First-principles data

At the DFT-LDA level, Rb2NaP (P63/mmc, hexagonal) (+1.5% (0001) biaxial strain, out-of-plane dimension fixed) shows a strain energy per atom of 2.134 meV atom⁻¹ and an avg. in-plane stress (+ = tension) of 0.711 GPa.

At the AM05 level, Cs2SiCl5I (I4mm, tetragonal) shows an E_form of -1.63 eV atom⁻¹.

According to DFT (PBEsol), Sc2Rh4Cu2B (I4/mmm, tetragonal) has a DOS near EF (about ±0.2 eV) of 0.288 states/eV per atom, a Hill-averaged shear modulus GH of 72.39 GPa, a Hill-averaged Young's modulus of 192.8 GPa, an elastic stiffness c11 of 338.4 GPa, an elastic stiffness c12 of 100.6 GPa and an elastic stiffness c13 of 145.6 GPa.

At the MACE-MPA-0 (machine-learned potential) level, SnGe4Si (P3m1, trigonal) shows an E_form of 0.06 eV atom⁻¹.

At the HSE06 hybrid DFT level, Lu5In (P4/mmm, tetragonal) shows a lowest zone-center optical phonon frequency (negative if imaginary) of 41.11 cm-1.

According to HSE06+BSE, MgSiO3 post-perovskite (Cmcm) (+2% uniaxial strain along [010]) has a binding energy of the lowest Q = 0 exciton of 0.472 eV, a lowest bright exciton energy of 6.339 eV and a n at 589 nm including e–h interaction of 1.812. In experiments on unstrained MgSiO3 (clinoenstatite, P21/c), the refractive index is 1.66 (at 589 nm).

At the PBEsol+D3(BJ) level, aluminum phosphide (AlP) (P42/mnm, tetragonal) (-3% (100) biaxial strain) shows a calculated smallest direct gap of 2.113 eV. Measurements on unstrained AlP (zincblende, F-43m) find a smallest direct gap of 3.62 eV (300 K, excitonic gap, photoluminescence).

According to HSE06 hybrid DFT, Li3PSe4 (Pmn21) has a calculated band-gap energy of 2.92 eV.

According to r2SCAN meta-GGA, ordered Cd0.5Hg0.5BiAs (Pm, monoclinic) has a crystal density of 8.910 g/cm3, an average distance from each atom to its closest neighbor of 2.865 angstrom, an avg. distance from Hg to its 6 NNs of 3.125 angstrom and an avg. distance from Cd to its 6 NNs of 3.084 angstrom.

At the HSE06 hybrid DFT level, Mo2Al2C (P63/mmc, hexagonal) (remark: doubtful: it includes the strain energy of another functional's geometry) shows an E_form of -0.18 eV atom⁻¹.

At the HSE06 hybrid DFT level, Ba4Hf3O10 (I4/mmm) (+0.75% shear strain between [100] and [001]) (remark: without LO-TO splitting) shows a highest Γ-point phonon frequency of 714 cm-1.

At the DFT (PBEsol) level, MgGeSe2 (R-3m) shows a lowest zone-center optical phonon frequency (negative if imaginary) of 69.49 cm-1.

According to PET-MAD-S 1.6 (machine-learned potential), Ag2CdSnBr6 (R3, rhombohedral) has an elastic stiffness c44 of 7.07 GPa, a Poisson's ratio νH in the Hill approximation of 0.409, a polycrystalline longitudinal sound velocity of 2.882 km s⁻¹, an isotropic aggregate VS of 1.128 km s⁻¹ and an elastic-constant Debye temperature TD of 123.2 K.

At the N12 level, Hg4Zn2SeTe5 (Cm, monoclinic) (remark: doubtful: it includes the strain energy of another functional's geometry) shows an E_form of -0.22 eV atom⁻¹.

According to r2SCAN meta-GGA, ordered RbTa0.75Nb0.25O3 (Im-3m, cubic) has an E_form of -2.79 eV atom⁻¹.

According to DFT (PBEsol), Cd4Mg2Se5Te (Cm, monoclinic) (remark: doubtful) has an average high-frequency dielectric constant of 6.653 and an isotropically averaged refractive index n(λ → ∞) of 2.579.